First-principles data

When VMoO₅ [P4/n] (600 K) is calculated with r2SCAN+U+rVV10, the median mean free path of heat carriers is 11 nm, the κ-weighted median phonon speed is 2.8 km/s and the median lifetime of heat-carrying phonons is 4.0 ps.

When KLuO₂ [R3̄m] (300 K) is calculated with r2SCAN, the median mean free path of heat carriers is 35 nm, the κ-weighted median phonon speed is 2.9 km/s and the median lifetime of heat-carrying phonons is 10 ps.